Formula  Case  Functional  Remark  min. E_seg, E(most stable segregation site) − E(most stable site in bulk Cu) [eV]
H at the symmetric Σ9 (221)[1-10] tilt GB in Cu (fcc)  solute coverage 1.3 atoms/nm²  RPBE  the same calculation in r2SCAN missed its lab check  -0.15